CaNaK₃C₃N₆ (No. 166), temperature: 300 by Boltzmann equation in PET-MAD, on a structure that the potential relaxed and DFT didn't => coherence fraction κC/κL at 300 K (MLIP, BTE) 28.81 %, relative contribution of four-phonon processes to the scattering of heat-carrying modes at 300 K, from the Boltzmann transport equation with a machine-learned potential 17.0 %, phonon mean free path at which the normalized cumulative κL reaches 0.5 (BTE with an MLFF, T = 300 K) 4.9 nm, κL along a at 300 K (MLIP, BTE) 1.53 W/(m K), MLIP-BTE κl ∥ b at 300 K 1.53 W/(m K), lattice thermal conductivity κL in the c direction at 300 K from the phonon BTE with a machine learning interatomic potential 1.43 W/(m K)
ZrBiBaCs₃Te₃ (No. 14), temperature: 300 by Boltzmann equation in PET-MAD, on a structure that the potential relaxed and DFT didn't => coherence fraction κC/κL at 300 K (MLIP, BTE) 40.43 %, relative contribution of four-phonon processes to the scattering of heat-carrying modes at 300 K, from the Boltzmann transport equation with a machine-learned potential 10.7 %, phonon mean free path at which the normalized cumulative κL reaches 0.5 (BTE with an MLFF, T = 300 K) 10.7 nm, κL along a at 300 K (MLIP, BTE) 0.24 W/(m K), MLIP-BTE κl ∥ b at 300 K 0.27 W/(m K), lattice thermal conductivity κL in the c direction at 300 K from the phonon BTE with a machine learning interatomic potential 0.22 W/(m K)
Na3Li3Al2F12 (Ia-3d), temperature: 300 by Boltzmann equation in PET-MAD, on a structure that the potential relaxed and DFT didn't => coherence fraction κC/κL at 300 K (MLIP, BTE) 36.57 %, relative contribution of four-phonon processes to the scattering of heat-carrying modes at 300 K, from the Boltzmann transport equation with a machine-learned potential 7.9 %, phonon mean free path at which the normalized cumulative κL reaches 0.5 (BTE with an MLFF, T = 300 K) 19.4 nm, κL along a at 300 K (MLIP, BTE) 2.27 W/(m K), MLIP-BTE κl ∥ b at 300 K 2.27 W/(m K), lattice thermal conductivity κL in the c direction at 300 K from the phonon BTE with a machine learning interatomic potential 2.27 W/(m K)
MgLaIO₆ (No. 182), temperature: 300 by Boltzmann equation in PET-MAD, on a structure that the potential relaxed and DFT didn't => coherence fraction κC/κL at 300 K (MLIP, BTE) 4.28 %, relative contribution of four-phonon processes to the scattering of heat-carrying modes at 300 K, from the Boltzmann transport equation with a machine-learned potential 6.0 %, phonon mean free path at which the normalized cumulative κL reaches 0.5 (BTE with an MLFF, T = 300 K) 30.7 nm, κL along a at 300 K (MLIP, BTE) 5.92 W/(m K), MLIP-BTE κl ∥ b at 300 K 5.92 W/(m K), lattice thermal conductivity κL in the c direction at 300 K from the phonon BTE with a machine learning interatomic potential 5.66 W/(m K)
NaFePt2O6 (C2/m), temperature: 300 by Boltzmann equation in PET-OMat, on a structure that the potential relaxed and DFT didn't => coherence fraction κC/κL at 300 K (MLIP, BTE) 3.56 %, relative contribution of four-phonon processes to the scattering of heat-carrying modes at 300 K, from the Boltzmann transport equation with a machine-learned potential 15.3 %, phonon mean free path at which the normalized cumulative κL reaches 0.5 (BTE with an MLFF, T = 300 K) 32.1 nm, κL along a at 300 K (MLIP, BTE) 12.08 W/(m K), MLIP-BTE κl ∥ b at 300 K 11.09 W/(m K), lattice thermal conductivity κL in the c direction at 300 K from the phonon BTE with a machine learning interatomic potential 1.46 W/(m K)
YOF (No. 15), temperature: 300 by Boltzmann equation in PET-MAD, on a structure that the potential relaxed and DFT didn't => coherence fraction κC/κL at 300 K (MLIP, BTE) 32.37 %, relative contribution of four-phonon processes to the scattering of heat-carrying modes at 300 K, from the Boltzmann transport equation with a machine-learned potential 5.2 %, phonon mean free path at which the normalized cumulative κL reaches 0.5 (BTE with an MLFF, T = 300 K) 37.3 nm, κL along a at 300 K (MLIP, BTE) 2.65 W/(m K), MLIP-BTE κl ∥ b at 300 K 2.53 W/(m K), lattice thermal conductivity κL in the c direction at 300 K from the phonon BTE with a machine learning interatomic potential 2.74 W/(m K)
TaON (I41md), temperature: 300 by Boltzmann equation in PET-MAD, on a structure that the potential relaxed and DFT didn't => coherence fraction κC/κL at 300 K (MLIP, BTE) 4.69 %, relative contribution of four-phonon processes to the scattering of heat-carrying modes at 300 K, from the Boltzmann transport equation with a machine-learned potential 11.8 %, phonon mean free path at which the normalized cumulative κL reaches 0.5 (BTE with an MLFF, T = 300 K) 15.4 nm, κL along a at 300 K (MLIP, BTE) 10.42 W/(m K), MLIP-BTE κl ∥ b at 300 K 10.42 W/(m K), lattice thermal conductivity κL in the c direction at 300 K from the phonon BTE with a machine learning interatomic potential 3.05 W/(m K)
InZnCsTe₃ (No. 92), temperature: 300 by Boltzmann equation in PET-MAD, on a structure that the potential relaxed and DFT didn't => coherence fraction κC/κL at 300 K (MLIP, BTE) 20.85 %, relative contribution of four-phonon processes to the scattering of heat-carrying modes at 300 K, from the Boltzmann transport equation with a machine-learned potential 10.2 %, phonon mean free path at which the normalized cumulative κL reaches 0.5 (BTE with an MLFF, T = 300 K) 19.9 nm, κL along a at 300 K (MLIP, BTE) 0.67 W/(m K), MLIP-BTE κl ∥ b at 300 K 0.67 W/(m K), lattice thermal conductivity κL in the c direction at 300 K from the phonon BTE with a machine learning interatomic potential 1.20 W/(m K)